Simulation summary

When the (101) facet of δ′-Ti$_2$N (11.2-Å-thick slab) is calculated with PET-MAD-S 1.6 (machine-learned potential), the surface energy is 2.55 J/m2.
We ran PET-OMAD-S (machine-learned potential) on the (100) facet of Au$_3$In in I4/mmm, #139 (4.1-Å-thick slab) and found that its surface energy is 0.99 J/m2.
When the (100) facet of trirutile-type MgTa$_2$O$_6$ (4.8-Å-thick slab) is calculated with MACE-MPA-0 (machine-learned potential), the surface energy is 0.96 J/m2.
We ran SevenNet-l3i5 (machine-learned potential) on the (010) facet of Ag$_2$PdSn in P2$_1$/m, #11 (7.0-Å-thick slab) and found that its surface energy is 0.64 J/m2.
When the (10$\bar{1}$0) facet of hcp Ru in P6$_3$/mmc, #194 (4.7-Å-thick slab) is calculated with RPBE (remark: doubtful: it includes the strain energy of another functional's geometry), the surface energy is 2.75 J/m2.
We ran SevenNet-0 (machine-learned potential) on the (11-20) surface of TaNb3Mo2 in P-3m1 (4.6 Å film) and found that its surface energy is 2.41 J/m2.
When the (100) facet of Si$_2$CGe in P$\bar{4}$m2, #115 (15.6-Å-thick slab) is calculated with DFT (PBE) (remark: doubtful: it includes the strain energy of another functional's geometry), the surface energy is 0.28 J/m2.
We ran RPBE on the (001) facet of ordered Sn$_{0.5}$Ge$_{0.5}$O$_2$ in P2$_1$/c, #14 (9.8-Å-thick slab) (remark: doubtful: it includes the strain energy of another functional's geometry) and found that its surface energy is 1.02 J/m2.
We ran r2SCAN meta-GGA on the (101) surface of TiV4Si3 in I4/mcm (6.3 Å film) (remark: doubtful: it includes the strain energy of another functional's geometry) and found that its surface energy is 2.21 J/m2.
When the (100) facet of Li$_3$SbO$_4$ in I4/mmm, #139 (10.4-Å-thick slab) is calculated with DFT (PBEsol), the surface energy is 0.66 J/m2.
When the (11$\bar{2}$0) facet of ordered Zr$_{0.5}$Ti$_{0.5}$N in P$\bar{6}$m2, #187 (7.6-Å-thick slab) is calculated with PET-MAD-S 1.6 (machine-learned potential), the surface energy is 2.58 J/m2.
When the (001) facet of brezinaite (Cr$_3$S$_4$) in C2/m, #12 (10.8-Å-thick slab) is calculated with PET-OMat-S (machine-learned potential), the surface energy is 1.24 J/m2.
We ran DFT (PBE) on the (101) facet of RuNiSi$_4$ in P4/mmm, #123 (6.4-Å-thick slab) and found that its surface energy is 1.07 J/m2.
When the (001) facet of Co$_2$SbAsSe$_2$ in P2$_1$, #4 (17.4-Å-thick slab) is calculated with PET-OMat-S (machine-learned potential), the surface energy is 0.77 J/m2.
When the (100) facet of TiSi in Cmmm, #65 (5.4-Å-thick slab) is calculated with DFT-LDA (remark: doubtful: it includes the strain energy of another functional's geometry), the surface energy is 1.97 J/m2.
When the (010) facet of Cu$_2$Al$_3$ in C2/m, #12 (4.4-Å-thick slab) is calculated with r2SCAN meta-GGA (remark: doubtful: it includes the strain energy of another functional's geometry), the surface energy is 1.29 J/m2.
When the (100) facet of KNiFeAs$_2$ in I$\bar{4}$m2, #119 (5.7-Å-thick slab) is calculated with DFT (PBE) (remark: doubtful), the surface energy is 0.94 J/m2.
We ran MACE-MPA-0 (machine-learned potential) on the (001) facet of AgCu$_2$Sn in Cmcm, #63 (8.8-Å-thick slab) and found that its surface energy is 0.71 J/m2.
When the (0001) surface of 4H-Ag in P63/mmc (4.7 Å film) is calculated with DFT (PBEsol), the surface energy is 1.00 J/m2. Experiment gives Ag (Fm-3m) a mean surface energy of 1.14 J/m² (crystal-vapor).
We ran PET-OMAD-S (machine-learned potential) on the (110) surface of zinc-blende HgSe in F-43m (17.4 Å film) and found that its surface energy is 0.18 J/m2.
We ran DFT-LDA on the (110) surface of TiAu4 in I4/m (9.1 Å film) (remark: doubtful: it includes the strain energy of another functional's geometry) and found that its surface energy is 1.72 J/m2.
When the (010) facet of PdNiGeSi in Pmn2$_1$, #31 (16.6-Å-thick slab) is calculated with PBE+rVV10L (remark: doubtful: it includes the strain energy of another functional's geometry), the surface energy is 1.54 J/m2.
When the (100) facet of ThCo$_2$As$_2$ in P4/nmm, #129 (6.2-Å-thick slab) is calculated with r2SCAN meta-GGA (remark: doubtful: it includes the strain energy of another functional's geometry), the surface energy is 1.38 J/m2.
We ran PET-OMAD-S (machine-learned potential) on the (001) facet of zabuyelite (Li$_2$CO$_3$) (5.8-Å-thick slab) and found that its surface energy is 0.20 J/m2.